Computed values

Zr2TaNb5Se12 (space group P1) was studied in SCAN+rVV10 (remark: doubtful), where its m$_h$* (harmonic average over directions) equals 3.903 m0.